According to WC, LiIBr2 (space group P63/mmc) (remark: without LO-TO splitting) has a top zone-centre optical mode of 260 cm⁻¹.
At the BEEF-vdW level, Cl4Co4OS3 (space group P3m1) shows a formation energy from the elements of -0.57 eV atom⁻¹.
At the PET-OMat-S (machine-learned potential) level, AgAl4LaS8 (space group R3m) shows a bulk modulus K of 66 GPa.
According to PBEsol, P2VW (space group Imm2) has a mean atomic volume of 13.6 Å³/atom.
At the PBEsol level, CaGe2O5 (space group P-1) (-1% biaxial strain in the (100) plane) (remark: without LO-TO splitting) shows a top zone-centre optical mode of 858 cm⁻¹.
According to N12, Bi2GeMg (space group I-42d) (remark: without LO-TO splitting) has a top zone-centre optical mode of 220 cm⁻¹.
At the PBEsol level, In5Sr (space group P6/mmm) shows a wavenumber of the lowest-lying optical phonon at the Brillouin zone centre (negative if imaginary) of 34.31 cm⁻¹.
At the rVV10 level, L12 TaRh3 (space group Pm-3m) shows an average DOS within approximately ±0.2 eV of the Fermi level of 0.576 states/eV per atom and an average Fermi velocity of 4.960 10⁵ m/s.
According to PET-OMat-S (machine-learned potential), AlGaMn4 (space group Cmmm) (-3.6% equibiaxial strain in (001), other strain components zero) has a strain energy of 50.32 meV per atom and an average in-plane stress (tensile positive) of -21.58 GPa.
At the PBEsol level, AsLu2O8V (space group I-4m2) shows a formation energy from the elements of -2.74 eV atom⁻¹.
At the DD-r²SCANH level, InAlN2 (space group R3m) shows a calculated energy band gap of 2.04 eV. Experiment gives Al0.5In0.5N (alloy, wurtzite, P63mc) an optical gap of 2.56 eV (film, sputtered on sapphire, degenerate n-type 10^20-10^21 cm-3, Burstein-Moss shifted).
At the HSE06 level, GeTaV (space group Fmmm) shows a wavenumber of the lowest-lying optical phonon at the Brillouin zone centre (negative if imaginary) of 73.50 cm⁻¹.
At the PBEsol level, brownmillerite-type In2O5Sr2 (-0.8% axial strain in the [100] direction) (remark: doubtful) shows a mean high-frequency relative permittivity of 4.317 and an isotropically averaged refractive index n(λ → ∞) of 2.078.
At the SOGGA level, AsBSi2 (space group I-42d) (+1.5% biaxial strain parallel to (001)) shows a wavenumber of the lowest-lying optical phonon at the Brillouin zone centre (negative if imaginary) of 139.7 cm⁻¹.
At the MACE-MPA-0 (machine-learned potential) level, Ag2CdGeS4 (space group I-4) (+2.25% equibiaxial strain in (001), other strain components zero) shows a strain energy of 7.622 meV per atom and an average in-plane stress (tensile positive) of 2.190 GPa.
According to rVV10, GaIn3Se4 (space group R3m) (remark: without LO-TO splitting) has a top zone-centre optical mode of 241 cm⁻¹.